Calculated properties

Cu2CdHfSe2Te2 (space group Fmm2)
functional: PET-MAD-S 1.6 (machine-learned potential)
volume per atom: 27 A^3/atom